orthorhombic titanium monosilicide (TiSi) (Pnma), V_Ti–He complex, He next to 7 Si and 6 Ti
functional: r²SCAN
minimum He-Si distance: 2.52 Å
minimum He-Ti distance: 3.22 Å
distance from He to the nearest ideal Ti lattice site (vacant): 0.01 Å